{"compound": "tetragonal ordered CdSe0.5S0.5", "space_group": "P-4m2", "method": "DFT-PBE", "bulk modulus [GPa]": 49}
{"compound": "rhombohedral Ag2HfWS6", "space_group": "R3", "system": "point defect Hf_Ag^{×} (6-fold site), 30-atom supercell", "method": "DFT-PBE", "mean outward shift of the defect site's first shell of neighbours [Å]": -0.091, "largest shift of a host atom [Å]": 0.470}
{"compound": "Co2PtPdSi2", "space_group": "P-4m2", "system": "Au substituting for Pd, 1 in 4", "method": "DFT-PBE", "density of states within about 0.4 eV of the Fermi level [states/eV per atom]": 0.470}
{"compound": "PbCdSSe", "space_group": "R3m", "method": "SevenNet-0 (machine-learned potential)", "lowest optical phonon at the zone centre (negative if imaginary) [cm⁻¹]": 30.22}
{"compound": "hexagonal TaWTe4", "space_group": "P-6m2", "system": "point defect Br_Te (next to 3 W), -3% equibiaxial strain parallel to (0001), Br doping level 6.25%", "method": "rev-vdW-DF2", "lattice constant a [Å]": 3.496, "mean distance from the doped site to its 3 nearest neighbours [Å]": 2.612}
{"compound": "Cu3Ti-type Cu3Sn", "system": "(100) slab, 4.3 Å thick film", "method": "DFT-PBE", "work function [eV]": 4.44}
{"compound": "monoclinic ScInSi2O7", "space_group": "C2", "method": "DFT-r2SCAN", "formation energy [eV/atom]": -2.98}
{"compound": "ordered Sb2Se1.5Te1.5", "system": "point defect Cl_Te (site 3 of 3) in a sheet, 1 of 6 replaced", "method": "DFT (LDA)", "calculated widest gap near the Fermi level [eV]": 0.258, "calculated gap between filled and empty levels [eV]": 0.000}
{"compound": "rhombohedral ordered In0.8Al0.2P", "space_group": "R3m", "method": "DFT-PBEsol", "remark": "doubtful", "mean electronic relative permittivity": 10.70, "long-wavelength refractive index (mean over directions)": 3.271}
{"compound": "orthorhombic ordered AlP0.2As0.6Sb0.2", "space_group": "Imm2", "system": "(010) slab, 8.2 Å thick film", "method": "DFT-r2SCAN", "calculated band gap [eV]": 1.02}
{"compound": "monoclinic InTe (indium(II) telluride)", "space_group": "C2/m", "system": "(010) slab, 8.9 Å thick film", "method": "PBE+D3(BJ)", "electron affinity [eV]": 4.40}
{"compound": "orthorhombic In3AsSb2", "space_group": "Imm2", "system": "(010) slab, 13.8 Å thick film", "method": "DFT-r2SCAN", "calculated band gap [eV]": 0.60}
{"compound": "YScInN3", "space_group": "Cm", "system": "S substituting for N (site 2 of 6), 1 in 12", "method": "DFT-PBEsol", "calculated widest gap near the Fermi level [eV]": 0.938, "calculated gap between filled and empty levels [eV]": 0.000}
{"compound": "tetragonal ordered Mg0.5Zn0.5Se", "space_group": "P4/mmm", "method": "optB88-vdW", "remark": "doubtful", "density of states within about 0.4 eV of the Fermi level [states/eV per atom]": 0.133}
{"compound": "hexagonal PbBr2 (plumbous bromide)", "space_group": "P63mc", "system": "ultrathin sheet, 3-layer stack", "method": "rVV10", "remark": "doubtful", "hole mass (harmonic mean over directions) [m_e]": 2.399}
{"compound": "tetragonal VMnP", "space_group": "P4/nmm", "system": "(100) slab, 3.5 Å thick film", "method": "DFT-PBE", "net magnetic moment [μB/atom]": 0.97}
{"compound": "monoclinic ordered Sc0.5In0.5N", "space_group": "C2/m", "method": "DFT-PBEsol", "lattice constant a [Å]": 10.69, "lattice constant b [Å]": 3.233, "lattice constant c [Å]": 5.567}
{"compound": "tetragonal Cu2Sb (dicopper antimonide)", "space_group": "P4/nmm", "system": "(001) slab, 18.4 Å thick film", "method": "PBE+D3(BJ)", "calculated band gap [eV]": 0.00, "measured": "bulk Cu2Sb (P4/nmm): band gap = 0 eV (a metal, no gap)"}
{"compound": "hexagonal LaYCl6", "space_group": "P-6", "system": "point defect O_i^{×}, 24-atom supercell", "method": "DFT-PBEsol", "largest shift of a host atom [Å]": 0.836}
{"compound": "HfNb2VC4", "space_group": "R3m", "system": "(11-20) surface, 7.9 Å film", "method": "DFT-PBEsol", "work function [eV]": 3.88}
{"compound": "cubic FeGa", "space_group": "Pm-3m", "method": "DFT-r2SCAN", "lattice constant a [Å]": 2.936}
{"compound": "Ga3Al5N8", "space_group": "P3m1", "system": "C substituting for N (site 6 of 8), 4.17% C", "method": "DFT-PBEsol", "calculated widest gap near the Fermi level [eV]": 2.483, "calculated gap between filled and empty levels [eV]": 0.000}
{"compound": "rhombohedral MgPt2In3", "space_group": "R3m", "system": "point defect Au_Pt (next to 5 In and 3 Mg), 1 of 8 replaced", "method": "DFT-PBE", "remark": "doubtful", "substitution energy [eV]": 0.63}
{"compound": "TiNbO4", "space_group": "P-421m", "system": "(100) surface, 4.8 Å film", "method": "DFT-PBE", "net magnetic moment [μB/atom]": 0.10}